TaLiF6 [R-3, no. 148], Zn-on-Li substitution (ZnLi), 1 in 4 / SOGGA / total spin magnetic moment of the cell 1 μB / largest atomic spin magnetic moment 0.247 μB
Cs4HClBr2 [P2/m], neutral Br vacancy (site 2 of 2), 32-atom cell / LDA / total spin magnetic moment of the cell 1 μB / largest atomic spin magnetic moment 0.229 μB
IrSr4O6 [R-3c, no. 167], Pb-on-Ir substitution (PbIr), 1 in 4 / r2SCAN+rVV10 / total spin magnetic moment of the cell 3 μB / largest atomic spin magnetic moment 0.646 μB
CuAu-ordered InCuS2, Co-on-In substitution (CoIn), 1 in 8 / HSE06 (remark: doubtful) / total spin magnetic moment of the cell 2 μB
MgScCrS4 [Imma], Zr substituting for Sc, 1 in 4 / PBEsol (remark: doubtful: the moment doesn't fit the electron count, so bands are partly filled on this k-mesh) / total spin magnetic moment of the cell 12.38 μB / largest atomic spin magnetic moment 2.814 μB
FeBaO6I [P312, no. 149], neutral I self-interstitial (I_i), 27-atom cell / r2SCAN (remark: not the ground state) / total spin magnetic moment of the cell 14 μB / largest atomic spin magnetic moment 3.944 μB
CdI2-type SiS2, Mo-on-Si substitution (MoSi), 1 in 9 / LDA (remark: doubtful) / total spin magnetic moment of the cell 0.236 μB / largest atomic spin magnetic moment 0.227 μB
NpO2 [Fm-3m], Ta substituting for Np, 1 in 8 / r2SCAN / total spin magnetic moment of the cell 22 μB / largest atomic spin magnetic moment 2.802 μB
antiperovskite Sr3SnO [Pm-3m], S substituting for Sn, 1 in 8 / HSEsol / total spin magnetic moment of the cell 1.996 μB / largest atomic spin magnetic moment 0.024 μB
Cs4Ti3S14 [C2/c], Nb substituting for Ti (8-fold site), 1 in 6 / PBEsol+SOC / total spin magnetic moment of the cell 1.006 μB / largest atomic spin magnetic moment 0.397 μB / largest orbital moment magnitude on any atom 0.003 μB
FeGa3 [P42/mnm], Hg substituting for Ga (3-fold site), 1 in 24 / PBEsol / total spin magnetic moment of the cell 0.926 μB / largest atomic spin magnetic moment 0.406 μB
MoWAs2Br2 [P3m1, no. 156], neutral As vacancy (VAs) (next to 3 W), 24-atom cell / rev-vdW-DF2 (remark: doubtful: the moment doesn't fit the electron count, so bands are partly filled on this k-mesh) / total spin magnetic moment of the cell 0.593 μB / largest atomic spin magnetic moment 0.132 μB